Calculations on Pt2Rh (I4/mmm, #139) with r2SCAN+rVV10 yield a shear modulus of 101 GPa and a Young's modulus of 269 GPa.

Calculations on grossite (Al4CaO7) with r2SCAN+rVV10 yield a shear modulus of 48 GPa and a Young's modulus of 128 GPa.

Calculations on Ca2MnMoO6 (P21/c) with r2SCAN+U yield a shear modulus of 69 GPa and a Young's modulus of 179 GPa.

Calculations on Ni9O14 (P-1) with r2SCAN+U yield a shear modulus of 75 GPa and a Young's modulus of 189 GPa.

With r2SCAN, we obtain for AgCd2InSe4 (I-42m) a shear modulus of 14 GPa and a Young's modulus of 39 GPa.

With r2SCAN, we obtain for Ta2NiPt3 (Pmm2) a shear modulus of 92 GPa and a Young's modulus of 248 GPa.

With r2SCAN, we obtain for CuPS (Pnma, #62) a shear modulus of 44 GPa and a Young's modulus of 112 GPa.

With r2SCAN, we obtain for C49 HfSi2 (Cmcm, #63) a shear modulus of 102 GPa and a Young's modulus of 245 GPa.

Calculations on Sc10Pt9 (I4/m) with r2SCAN yield a shear modulus of 50 GPa and a Young's modulus of 134 GPa.

Calculations on Zr16Cu7N16Se12 (R3m, #160) with r2SCAN yield a shear modulus of 64 GPa and a Young's modulus of 166 GPa.

Calculations on Hf2ZrTi2Os5Ir5Al5 (I-4m2) with r2SCAN yield a shear modulus of 141 GPa and a Young's modulus of 356 GPa.

With r2SCAN+rVV10, we obtain for Mg8MoSn7Sb16 (P-4) a shear modulus of 17 GPa and a Young's modulus of 45 GPa.